Computed values

Compound  Symmetry  Case  Functional  Remark  Result
C₁₁H₁₅CuCl₂N₂O₂  P1  under 2 GPa pressure  rVV10  doubtful: the cell isn't fully relaxed  electron band mass 3.98 m0
platinum indium germanide Pt₅InGe  P4/mmm  -  PBEsol  -  bulk modulus B_0 218 GPa
L12 Co₃Pt  -  -  LDA  -  calculated E_g 0.00 eV
sodium nickel oxide Na₂NiO₃  C2/m  -  CAM-B3LYP  -  calculated E_g 5.55 eV